First-principles data

Within MS-PBEl, MgZn2SeTe2 (space group P3m1) (+3.6% uniaxial strain along [0001], other dimensions held) is found to have a strain energy per atom of 8.083 meV/atom and a uniaxial stress (tension positive) of 2.555 GPa.
Within GGA-PBEsol, Si-III (-3% (001) biaxial strain) is found to have a strain energy per atom of 20.50 meV/atom and a direction-averaged in-plane stress σ_ip (positive for tension) of -6.416 GPa.
rhombohedral Bi2Te3 (space group R-3m) (-1.5% uniaxial strain along [11-20]) was studied in GFN1-xTB (tight binding), where its strain energy per atom equals 0.598 meV/atom and its uniaxial stress (tension positive) equals -0.377 GPa.
Within GGA-PBEsol, n = 2 Ruddlesden–Popper Sr3Ti2O7 (strained +0.75% in shear between [100] and [001]) is found to have a strain energy per atom of 0.178 meV/atom and a shear stress of 0.598 GPa.